| compound | space group | system | theory | remark | shortest Si–P bond length, q = +4 [Å] | shortest Si–P bond length, q = 0 [Å] | shortest Si–Ga bond length, q = -2 [Å] |
|---|---|---|---|---|---|---|---|
| ordered Ga0.75Al0.25P | #215 | Si in an interstitial position (Si_i), an ordered alloy | DFT-r2SCAN | the guest may have taken a host atom's site | 2.25 | 2.26 | 2.32 |